Calculated properties

Within MACE-MPA-0 (machine-learned potential), B₂NP in #156 is found to have an E_f of -0.29 eV atom⁻¹.
Within LDA, CoFePt₂ in #65 (remark: doubtful: it includes the strain energy of another functional's geometry) is found to have an E_f of -0.08 eV atom⁻¹.